Computed values

Within DFT-PBEsol, SrHfSbBi [R3m] is found to have a DOS near E_F (about ±0.2 eV) of 0.243 states/eV per atom and an average Fermi velocity of 6.098 10⁵ m/s.
Within HSE06+D3(BJ), a (001)-oriented surface of Mo2WSi6 [#21] (slab thickness = 19.7 Å) is found to have a calculated E_gap of 0.0 eV.
Within DFT-PBE, a (11-20)-oriented surface of Sn2CuAu [#164] (slab thickness = 6.5 Å) is found to have a vacuum work function of 4.3 eV.
Within rev-vdW-DF2, boron phosphide [#187] is found to have a lattice parameter along the a axis of 3.212 Å, a cell parameter along the c axis of 7.200 Å, a mass per unit volume of 2.157 g/cm³, a mean nearest-neighbor separation of 1.855 Å and an average interlayer spacing of 3.600 Å. Experimentally, BP (F-43m) has a density of 2.9 g/cm³.
Within HSE06@PBE, the (001) surface of rock-salt CaO [Fm-3m] (14.3 Å film) is found to have a calculated minimum vertical band gap of 4.341 eV. When bulk CaO (NaCl structure, Fm-3m) is measured, the smallest direct gap is 6.88 eV (2 K, at X).
Within DFT-PBE, the neutral S vacancy (VS) (site 6 of 6) in Zn2CdS3 [#156] (periodic cell with 36 atoms) is found to have a calculated maximum gap around the Fermi energy of 1.342 eV and a calculated energy of the lowest unoccupied state relative to the highest occupied state of 1.342 eV.
Within rigid-ion Morse (force field), SnGeO4 [Pmn21] is found to have a mean atomic volume of 11 A^3/atom.
Within PET-MAD-S 1.6 (machine-learned potential), neutral antisite As on the P sublattice (AsP) in Ga2InPAs2 [#44] (30-atom supercell, referenced to the pure elements) is found to have a ΔE_f of 0.1 eV.
In substituting for Sn in ZnSnO3 [R32] (1 in 8) was studied in DFT-PBEsol, where its lattice parameter along the a axis equals 5.279 Å, its cell parameter along the c axis equals 14.24 Å, its ⟨d_NN⟩ (dopant site, 6-fold coordination) equals 2.184 Å and its change in average atomic volume equals 0.143 %.
Within rev-vdW-DF2, As replacing S (AsS) (next to 1 Mo and 2 Nb) in Mo2WNbS8 [#25] (1 of 16 replaced) is found to have a substitution energy of 2.3 eV.
Within DFT-PBE, MoW7 [#115] is found to have a DOS near E_F (about ±0.4 eV) of 0.462 states/eV per atom.
A (101)-oriented surface of dicobalt boride [#140] (slab thickness = 8.1 Å) was studied in DFT-PBE, where its net spin moment equals 0.7 μ_B/atom.